Simulation summary

crystal  space group  system  method  remark  result
4H-SiC  P63mc  S on C's site next to interstitial C, on the hexagonal site of C, net spin 1 μB at charge +1 and 0 μB at charge 0, in a metastable form at charge 0  HISS  -  configuration-coordinate difference ΔQ between the q = +1 and q = 0 equilibrium geometries 1.89 amu^½ Å; maximum atomic displacement between charge states +1 and 0 0.26 Å
Si on Al's site near the interface of amorphous Al2O3 on amorphous InGa3Zn2O8  -  0.3 Å into the amorphous Al2O3 from interface 2, at a site bonded to 4 O, Fermi level at the VBM of amorphous InGa3Zn2O8, against Si and fcc Al  HSE06  one site in one model; a hybrid's energy for a metal is a doubtful reference; not checked against measurements  defect formation energy in charge state +1 -2.47 eV
hafnon (hafnium orthosilicate)  -  vacancy on the oxygen sublattice complexed with a titanium-for-hafnium substitution, lowest formation energy configuration for each q  HSE06  the supercell may bias an open shell's anisotropy; not checked against measurements  rate of change of the formation energy with equibiaxial tensile strain in (001), charge +1, Fermi level at the top of the valence band 9 meV/%; strain derivative of the defect formation energy for uniaxial stress along [100] (tensile strain positive), charge state +1, EF at the VBM, minimum over defect orientations -88 meV/%; max. dE_f/dε over orientations (uniaxial stress ∥ [100], tensile ε > 0, q = +1, EF = E_VBM) 97 meV/%
cubic magnesia  #225  niobium-for-magnesium substitution, total magnetization (μB): 2 for q = +1, 3 for q = 0  DD-r²SCAN  such values missed their lab check  PL FWHM (0 K, electron capture, initial charge +1) 0.78 eV
low-density amorphous InGaZnO₄ (5.24 g/cm³)  -  O atom (bonded to 1 In, 1 Ga and 1 Zn; 2.89 Å from the defect) at an O vacancy holding two H (charge 0; as two H on metals; the missing O was bonded to 1 In, 1 Ga and 1 Zn; nearest metals Ga at 1.7 Å, Zn at 2.0 Å, In at 2.6 Å, Zn at 3.0 Å and In at 3.6 Å)  LAK on r²SCAN geometries  such values missed their lab check; a learned potential made the glass; includes a lasting rearrangement of the glass  ¹⁷O QCC (C_Q) -4.05 MHz
H₂O* decomposition to OH* and H* on the (321) face of molybdenum carrying 1.8 acetylacetonate groups per square nanometer  -  1.67 nm² cell, acac: acetylacetonate  RPBE//rev-vdW-DF2  not checked against measurements; the layer has a lower arrangement that the search missed  ΔE_rxn (species adsorbed separately) -1.69 eV
α-quartz SiO2  P3221  Hf on Si's site next to P on Si's site, charge 0, spin 1/2, about C1 symmetry, nucleus: O with 1 Si at 1.62 Å and 1 P at 1.65 Å, 1.65 Å from the atom with the most spin  HSE06  this charge is never the stable one  p-orbital spin population in the atom's PAW sphere 0.099 electrons
AlH(CH₃) on Al/Co-terminated CoAl(110) at an initial Al adatom coverage of 14.3 × 10¹⁴ cm⁻²  -  surface cell area 0.91 nm²  r²SCAN+rVV10//rev-vdW-DF2  the same calculation in rev-vdW-DF2 missed its lab check on clean surfaces; the slab's lower magnetic state isn't used  formation energy from bulk Al and gaseous CH₄ -0.06 eV; change in adsorbate binding energy from the clean surface (positive = weakened, negative = strengthened) 1.72 eV
sapphire (aluminum oxide)  -  chlorine-for-oxygen substitution complexed with a carbon-for-aluminum substitution, charge +1, spin 1/2, about C1 symmetry, nucleus: O with 1 C at 1.41 Å and 3 Al at 1.90 to 2.17 Å, 1.41 Å from the atom with the most spin  r²SCAN on HSE06 geometries  in a test radical the isotropic part was over 25% off the all-electron value  isotropic ¹⁷O hyperfine constant A_iso -37.8 MHz; uniaxial hyperfine constant b of the oxygen-17 nucleus (A∥ = a + 2b) -11.6 MHz
amorphous In-Zn mixed oxide with a molar In-to-Zn ratio of 2:1  -  O atom (bonded to 3 In and 1 Zn; 2.99 Å from the defect) at two interstitial H from a split H2 (charge 0; as one H on metal and a hydroxyl; the metals nearest to either H are Zn at 1.6 Å, Zn at 2.4 Å, In at 2.5 Å, Zn at 2.6 Å and In at 2.7 Å)  r2SCAN  such values missed their lab check; a learned potential made the glass; the sign means little, as η is near 1  ¹⁷O QCC (C_Q) -1.53 MHz; asymmetry parameter η of the electric field gradient tensor 0.92
SiH₂Cl₂ on MnP-type RhSi(011) (axes b < a < c), Si termination, precovered with 17.7 F per nm²  -  surface cell area 1.58 nm²  rev-vdW-DF2  the surface itself rearranges; the layer rearranges into a lower form than its reference; an adsorbed state may be short-lived; the layer has a lower arrangement that the search missed; may include a further rebuilding of the surface  Cl-Si bond length of the adsorbed species 2.06 Å; Si-H bond length of the adsorbed species 1.48 Å
gaseous SiF(OH)  -  name: fluoro(hydroxo)silicon  G0W0@ωB97X-D3(BJ)//ωB97X-D3(BJ)  -  negative of the energy of occupied level 1 relative to vacuum, counted from the highest, degenerate levels grouped 10.5 eV; negative of the energy of occupied level 2 relative to vacuum, counted from the highest, degenerate levels grouped 13.4 eV; negative of the energy of occupied level 3 relative to vacuum, counted from the highest, degenerate levels grouped 13.9 eV; negative of the energy of occupied level 4 relative to vacuum, counted from the highest, degenerate levels grouped 16.0 eV; negative of the energy of occupied level 5 relative to vacuum, counted from the highest, degenerate levels grouped 17.9 eV; negative of the energy of occupied level 6 relative to vacuum, counted from the highest, degenerate levels grouped 19.5 eV
amorphous In-Ga mixed oxide with a molar In-to-Ga ratio of 3:1  -  O atom (bonded to 3 In; 3.38 Å from the defect) at an O vacancy holding one H (charge -1; as H on metal; the missing O was bonded to 2 In and 2 Ga; nearest metals Ga at 1.8 Å, In at 2.3 Å, In at 2.6 Å, Ga at 3.4 Å and Ga at 3.5 Å)  r2SCAN  not checked against measurements; a learned potential made the glass; the structure isn't a minimum in HSE06; it may ionize in a larger cell; metals trap two of the electrons, and in HSE06 such forms are almost never as stable as charge +1; includes a lasting rearrangement of the glass; without the cell's charged background, about 0.2 eV higher per unit of positive charge; with the core hole its sign may differ  initial-state contribution to the O 1s binding energy shift from the average over O atoms in the defect-free film -0.09 eV; defect-induced initial-state shift in the O 1s binding energy of the same atom -0.15 eV
HZO  #65  potassium-for-zirconium substitution  DD-RSH-CAM  -  transition level ε(+/0) measured from the VBM 1.76 eV; transition level ε(+/0) measured down from the CBM 4.76 eV; transition level ε(0/2-) measured from the VBM 1.82 eV; transition level ε(0/2-) measured down from the CBM 4.70 eV; transition level ε(2-/3-) measured from the VBM 1.88 eV; transition level ε(2-/3-) measured down from the CBM 4.64 eV
the reaction SiH4* + Cl* → SiH3* + HCl* on Si-terminated CoSi2(111) precovered with 9.9 Cl per nm²  -  1.12 nm² cell  harmonic transition-state theory on RPBE//rev-vdW-DF2  the surface itself rearranges; the layer rearranges into a lower form than its reference; an adsorbed state may be short-lived; the layer has a lower arrangement that the search missed; the barrier may be too high, as the path starts above the reactants' lowest state; the layer rearranges into a higher form than its reference, and a lower one may exist; may include a further rebuilding of the surface  log10 kb (s⁻¹ per site, unit coverages) at 300 °C -9.5
bixbyite dysprosia  -  nickel-for-dysprosium substitution, substitutional site 8a, coordination number 6 with O ligands, mean bond length at the site 2.28 Å  DD-RSH-CAM  this method missed its lab check on levels  ZPL energy for electron capture by the 0 charge state 4.62 eV; Franck–Condon relaxation energy on electron trapping by the 0 charge state 1.26 eV; average phonon energy for electron capture in charge state 0 65 meV; Huang–Rhys factor (lower bound) for electron capture in the 0 charge state 19.5; classical energy barrier to non-radiative electron capture by the defect in charge state 0 2.23 eV; emission peak energy for radiative electron capture in charge state 0 3.35 eV
gaseous GeCl2Br2  -  name: dibromodichlorogermane  binary-encounter-Bethe (BEB) theory on G0W0 levels//ωB97X-D3(BJ)  not checked against measurements  total electron-impact ionization cross section Q_ion(12 eV) 0.231 Å²; total electron-impact ionization cross section Q_ion(15 eV) 2.74 Å²; total electron-impact ionization cross section Q_ion(20 eV) 7.36 Å²; total electron-impact ionization cross section Q_ion(30 eV) 13.1 Å²; total electron-impact ionization cross section Q_ion(50 eV) 17.3 Å²; total electron-impact ionization cross section Q_ion(70 eV) 17.7 Å²
α-In₂Se₃-type In₂SeTe₂ QL, atomic order Te-In-Se-In-Te (bottom first)  -  optimized from a polar initial structure, lower metal tetrahedrally and upper metal octahedrally coordinated  r2SCAN  not checked against measurements  lattice parameter 4.292 Å; thickness between the outermost atomic planes 6.98 Å; middle anion height relative to the mean metal height, up positive 0.453 Å; vertical 2D polarization (up is positive) -9.68 pC/m; electrostatic potential jump across the slab, top minus bottom vacuum -1.093 V
zinc-blende gallium(III) phosphide  #216  silicon-for-gallium substitution complexed with a magnesium-for-gallium substitution, charge 0, atom: P with 1 Si at 2.24 Å, 2 Ga at 2.37 Å and 1 Mg at 2.50 Å, 2.2 Å from the defect  r2SCAN  -  P Bader charge q (ground state) -1.30 e; Bader charge difference Δq of P (defective minus pristine crystal) -0.50 e
reaction H2* → 2 H* on Si-terminated PtSi(011) (axes b < a < c) precovered with 11.4 F per nm²  -  surface cell area 1.58 nm²  harmonic transition-state theory on optB88-vdW//rev-vdW-DF2  the same calculation in rev-vdW-DF2 missed its lab check on clean surfaces' barriers; the surface itself rearranges; the layer rearranges into a lower form than its reference; an adsorbed state may be short-lived; the layer has a lower arrangement that the search missed; counts from the reactant's rearranged layer; the search may have missed a lower arrangement of the layer; may include a further rebuilding of the surface; the layer is metastable  200 °C forward rate constant, log10(k/s⁻¹) -5.6; 300 °C forward rate constant, log10(k/s⁻¹) -2.9; 400 °C forward rate constant, log10(k/s⁻¹) -0.9
gas-phase conversion of WOCl₃F to WOCl₄ via protonolysis by HCl with release of HF  -  -  transition-state theory with Eckart tunneling on PBE0-D3(BJ)//ωB97X-D3(BJ)  the same calculation in ωB97M-V missed its lab check on rates  log₁₀ of the rate coefficient in cm³ molecule⁻¹ s⁻¹ at 100 °C in the high-pressure limit -19.9; log₁₀ of the rate coefficient in cm³ molecule⁻¹ s⁻¹ at 200 °C in the high-pressure limit -18.6; log₁₀ of the rate coefficient in cm³ molecule⁻¹ s⁻¹ at 300 °C in the high-pressure limit -17.7; log₁₀ of the rate coefficient in cm³ molecule⁻¹ s⁻¹ at 400 °C in the high-pressure limit -17.1
lone Pd ad-atom on Ru(10-10)  -  -  transition-state theory on RPBE with PBEsol's prefactor  the same calculation in r2SCAN+rVV10 missed its lab check on barriers; the program warned about an electronic state; the slab's magnetism may be an artefact  site-to-site jump frequency per path along the second-easiest direction at 25 °C 7e-05 s⁻¹; site-to-site jump frequency per path along the second-easiest direction at 100 °C 0.14 s⁻¹; site-to-site jump frequency per path along the second-easiest direction at 250 °C 860 s⁻¹; site-to-site jump frequency per path along the second-easiest direction at 400 °C 110000 s⁻¹
vacancy-compensated Nd-doped Pca2₁ HfO₂, Nd on 6.25% of cation sites and vacancies on 1.56% of O sites  -  film orientation (111), biaxial strain 0%, one Hf₃₀Nd₂O₆₃ SQS, switching path: uniform, polar ↔ spacer layer swap  r²SCAN+rVV10  not checked against measurements  polarisation switching barrier 68.5 meV per formula unit; end-point energy difference of the switching path (final minus initial) at fixed dopant arrangement 24.3 meV per formula unit; spontaneous polarisation along c, taken as half the switched charge 48.3 μC cm⁻²; out-of-plane spontaneous polarization 28.1 μC cm⁻²
amorphous SiOₓ with x = 1.5 (modelled as Si44O66)  -  reaction Si-O + HCl → Si-Cl + H-O of one molecule with one Si-O bond, at one 1.66 Å bond picked for a low transition state, with the attacked Si bonded to 2 O and 2 Si, and the leaving O to 2 Si at an angle of 145° to the bond, with the molecule beside it, before it reacts  r²SCAN+rVV10  the glass is a bond-switching model  attacked-Si Bader charge 1.52 e; Bader charge of the leaving oxygen -1.63 e; partial charge (Bader) on the molecule's Cl -0.37 e; QTAIM charge of the transferred H atom 0.36 e
rhombohedral bismuth(III) selenide  -  interstitial boron  HSE06  a lower state may be missing; spin-orbit coupling matters here, and is left out; this method missed its lab check  transition level ε(3+/+) measured from the VBM 0.80 eV; transition level ε(3+/+) measured down from the CBM 0.03 eV
F_ad on Rh(100)  -  -  rev-vdW-DF2  this method missed its lab check on binding energies  adsorption Gibbs free energy ΔG_ads(T, p) at T = 200 °C and p = 10 Pa, harmonic approximation -3.03 eV; adsorption Gibbs free energy ΔG_ads(T, p) at T = 300 °C and p = 10 Pa, harmonic approximation -2.82 eV; adsorption Gibbs free energy ΔG_ads(T, p) at T = 400 °C and p = 10 Pa, harmonic approximation -2.62 eV
gaseous CoFCl2  -  name: dichlorofluorocobalt  G0W0@ωB97X-D3(BJ)//ωB97X-D3(BJ)  not checked against measurements  negative of the energy of occupied level 19 relative to vacuum, counted from the highest, degenerate levels grouped 17.0 eV; negative of the energy of occupied level 20 relative to vacuum, counted from the highest, degenerate levels grouped 17.6 eV; negative of the energy of occupied level 21 relative to vacuum, counted from the highest, degenerate levels grouped 18.2 eV; negative of the energy of occupied level 22 relative to vacuum, counted from the highest, degenerate levels grouped 25.3 eV; negative of the energy of occupied level 23 relative to vacuum, counted from the highest, degenerate levels grouped 25.7 eV; negative of the energy of occupied level 24 relative to vacuum, counted from the highest, degenerate levels grouped 25.9 eV
an interstitial O2 molecule in amorphous Ga-Zn oxide (Ga:Zn = 1:2)  -  at a site beside a void where it rests at charge 0 as a triplet O2 molecule, with O bonded to no metal, and O bonded to Zn at 2.49 Å, Fermi level at the conduction band minimum, against O2 gas  DD-PBE0  a learned potential made the glass; not checked against measurements, and a related check on crystals missed; without dispersion; one site in one model  formation energy in charge state 0 0.47 eV; formation energy in charge state -1 -0.73 eV; formation energy in charge state -2 -1.82 eV
hexagonal Ti₂AlC  #194  migration of the helium interstitial, fast-diffusion direction, parallel to the (001) plane  PBEsol + harmonic transition-state theory on rescaled r²SCAN geometries and vibrations  not checked against measurements  common logarithm of the diffusion constant in m² s⁻¹ at 100 °C -11.1; common logarithm of the diffusion constant in m² s⁻¹ at 400 °C -9.1; common logarithm of the diffusion constant in m² s⁻¹ at 800 °C -8.2; diffusion Ea (local Arrhenius slope, 400 °C) 0.33 eV; log10 D0 (D0 in m²/s, T = 400 °C) -6.6
amorphous In-Ga mixed oxide with a molar In-to-Ga ratio of 1:2  -  O atom (of a hydroxyl; neighbours Ga at 1.86 Å (which has 5 O), In at 2.28 Å (5 O); H at 0.973 Å; 0.97 Å from the defect) at interstitial H (charge +1; as a hydroxyl; nearest metals Ga at 2.5 Å, In at 2.9 Å, In at 2.9 Å, Ga at 3.0 Å and Ga at 3.2 Å), 1 eV broadening, energies calibrated against the measured ZnO peak  r²SCAN with half a core hole  not checked against measurements; a learned potential made the glass; the structure isn't a minimum in HSE06  O K-edge absorption cross section at the 1st of 2 peaks 1.03 Mb; σ_abs at O K-edge peak 2 of 2 1.22 Mb
hexafluorobutadiene adsorbed on fluorinated rutile SnO2(110), with 4.7 terminal F and 4.7 bridging F per nm²  -  undissociated, 0.78 molecules/nm²  r²SCAN+rVV10  not checked against measurements; the gap nearly closes, so it's sensitive to the cell and method; depends on the slab's thickness  adsorption energy (negative if bound) -0.77 eV
Ge(100)-(2×1), with one H on each dimer atom  -  C atom (in C6H18N3Ti; bonded to 3 H and N; one of 6 alike) of the adsorbed product of the step Ge-H* + Ti(NMe2)4 → Ge-Ti(NMe2)3* + HNMe2, coverage 0.78 per nm²  PBEsol ΔSCF on r²SCAN+rVV10 geometries  its lab check passed, but had no case like this; the product may have lower forms  C 1s binding energy (referenced to the vacuum level of the adsorbate-free surface, calibrated to one measured line) 290.83 eV